Simulation summary

The reaction O-H* + HfCpCl3 → O-Hf(C5H5)Cl2* + HCl (HfCpCl3 = trichloro(cyclopentadienyl)hafnium) at a full inhibitor layer of butanethiol (bound by BuSH + OH* → C4H9S* + H2O; 3.3 per nm²), less one molecule per cell, on amorphous HfO2 with 6.7 OH per nm² (1.19 nm² cell) was studied in ωB97M-V//r2SCAN+rVV10 (remark: not checked against measurements; one patch of a glass that a learned potential made), where its ETS − E(separated reactants) equals -0.62 eV, its ETS − EIS, with the adsorbed state as initial state (IS) equals 1.04 eV, its ΔE‡ shift of the TS level by the inhibitor (inhibited − uninhibited, best site on each) equals 0.55 eV, its reaction energy to the adsorbed products, relative to the separated reactants equals -0.90 eV and its reaction energy to the fully separated products, referenced to the separated reactants equals -0.64 eV.
The reaction AlEt3 → AlEt2* + Et* (AlEt3 = triethylaluminium) at a full inhibitor layer of butanethiol (bound by BuSH → C4H9S* + ½ H2; 5.7 per nm²), less one molecule per cell, on clean Ru(0001) (1.57 nm² cell) was studied in r2SCAN+rVV10 (remark: not checked against measurements; the top may be a constrained point on the way into the layer), where its ETS − E(separated reactants) equals 0.03 eV.